Compound & Space group & System & Theory & Remark & Ionization energy [eV] \\
\hline
B2S2O9 & - & nanosheet & HSE12s & - & 11.32 \\
BaMg2S3(010) & Immm & film thickness 7.7 Å & r2SCAN meta-GGA & - & 4.66 \\
Bi2AsS2(010) & C2/m & film thickness 8.1 Å & DFT-LDA & - & 5.24 \\
Ca2NH & Fd-3m & (110) surface, 8.8 Å film & r2SCAN meta-GGA & - & 2.32 \\
In2Al3As5 & Cm & (010) surface, 4.1 Å film & HSE06 hybrid DFT & - & 5.88 \\
Sb2AsS2 & C2/m & sheet, 1 layer & HSE06+D3 & - & 4.80 \\
Ca2MgS3(001) & Immm & film thickness 11.6 Å & rMS-RPBEl & - & 4.18 \\
cotunnite PbCl2 & Pnma & (001) surface, 10.0 Å film & r2SCAN meta-GGA & - & 7.43 \\
MgBi2O4 & C2/m & (010) surface, 5.0 Å film & HSEsol & - & 5.67 \\
CeO2 & - & film with its surfaces parallel to the (111) planes, ~9 Å thick, outermost O replaced by S & DFT (PBEsol) & - & 7.52 \\
Bi5SbSe2Te7 & Cm & nanosheet, 2-layer-thick film & HSE06+D3 & doubtful & 5.40 \\
SrLaGaO4(100) & I4mm & film thickness 7.7 Å & HSE06 hybrid DFT & - & 5.51 \\